{"compound": "Mg2CdSe3", "space_group": "C2/m, No. 12", "method": "HSE06 hybrid DFT", "ΔHf [eV atom⁻¹]": -1.12}
{"compound": "AgF3 (silver trifluoride)", "space_group": "Pnma, No. 62", "method": "r2SCAN meta-GGA", "remark": "doubtful: it includes the strain energy of another functional's geometry", "ΔHf [eV atom⁻¹]": -1.17}
{"compound": "CuIn6Sb2", "space_group": "P-62m, No. 189", "method": "r2SCAN meta-GGA", "ΔHf [eV atom⁻¹]": 0.03}
{"compound": "Cd3HgSeS3", "space_group": "Amm2, No. 38", "method": "PET-OMat-S (machine-learned potential)", "ΔHf [eV atom⁻¹]": -0.51}
{"compound": "Ge2O3", "space_group": "R-3, No. 148", "method": "MACE-MPA-0 (machine-learned potential)", "remark": "doubtful: it includes the strain energy of another functional's geometry", "ΔHf [eV atom⁻¹]": -1.61}
{"compound": "TaW3Si8", "space_group": "C2/m, No. 12", "method": "DFT (PBEsol)", "ΔHf [eV atom⁻¹]": -0.46}
{"compound": "SrPd2Al", "space_group": "R-3m, No. 166", "method": "PET-OMat-S (machine-learned potential)", "ΔHf [eV atom⁻¹]": -0.75}
{"compound": "Rb4Na2BiAs", "space_group": "C2/m", "method": "DFT (PBEsol)", "ΔHf [eV atom⁻¹]": -0.35}
{"compound": "Cu2C2N2SeS", "space_group": "Cm, No. 8", "method": "PET-OMAD-S (machine-learned potential)", "ΔHf [eV atom⁻¹]": 0.22}
{"compound": "Ba2AuP", "space_group": "Fm-3m, No. 225", "method": "r2SCAN meta-GGA", "ΔHf [eV atom⁻¹]": -1.06}
{"compound": "W4MoS7Se3", "space_group": "Cm, No. 8", "method": "r2SCAN+D3(BJ)", "ΔHf [eV atom⁻¹]": -0.90}
{"compound": "Ni12ZnSb3", "space_group": "P4/mmm, No. 123", "method": "TM", "remark": "doubtful: it includes the strain energy of another functional's geometry", "ΔHf [eV atom⁻¹]": -0.23}
{"compound": "YSeO3F", "space_group": "P21/c, No. 14", "method": "r2SCAN+rVV10", "ΔHf [eV atom⁻¹]": -2.65}
{"compound": "Sc3CP", "space_group": "Cmcm, No. 63", "method": "r2SCAN+D3(BJ)", "ΔHf [eV atom⁻¹]": -1.11}
{"compound": "In2TeS5", "space_group": "P1, No. 1", "method": "SevenNet-l3i5+D3(BJ) (machine-learned potential)", "ΔHf [eV atom⁻¹]": -0.34}
{"compound": "CoAuSn2", "space_group": "P-3m1, No. 164", "method": "r2SCAN-L", "remark": "doubtful: it includes the strain energy of another functional's geometry", "ΔHf [eV atom⁻¹]": -0.05}
{"compound": "Mo4S3Te5", "space_group": "Cm, No. 8", "method": "DFT-LDA", "remark": "doubtful: it includes the strain energy of another functional's geometry", "ΔHf [eV atom⁻¹]": -0.54}
{"compound": "Al3B2P5", "space_group": "Imm2, No. 44", "method": "r2SCAN+D3(BJ)", "remark": "doubtful: it includes the strain energy of another functional's geometry", "ΔHf [eV atom⁻¹]": -0.44}
{"compound": "Cs2Pt3S4", "space_group": "Fmmm, No. 69", "method": "DFT (PBEsol)", "ΔHf [eV atom⁻¹]": -0.78}
{"compound": "AgSn4Sb5", "space_group": "I4/mmm", "method": "PET-OMat-S (machine-learned potential)", "ΔHf [eV atom⁻¹]": 0.04}
{"compound": "FeNb2O6", "space_group": "C2/m", "method": "HSE06 hybrid DFT", "ΔHf [eV atom⁻¹]": -2.57}
{"compound": "WNi2", "space_group": "Immm, No. 71", "method": "HSE06 hybrid DFT", "remark": "doubtful: it includes the strain energy of another functional's geometry", "ΔHf [eV atom⁻¹]": 0.06}
{"compound": "CaPd12Sn3", "space_group": "P4/mmm, No. 123", "method": "HSE06 hybrid DFT", "ΔHf [eV atom⁻¹]": -0.67}
{"compound": "AuAl8", "space_group": "I4/mmm", "method": "HSE06 hybrid DFT", "remark": "doubtful: it includes the strain energy of another functional's geometry", "ΔHf [eV atom⁻¹]": -0.07}